| Formula | Symmetry | System | Functional | Volume per atom [Å³/atom] |
|---|---|---|---|---|
| InGa2AlSb2As2 | Cm | - | SevenNet-0 (machine-learned potential) | 28.2 |
| orthorhombic NbRuIrCo | Pmmm | -0.8% equibiaxial strain in (001) | MACE-MPA-0 (machine-learned potential) | 14.0 |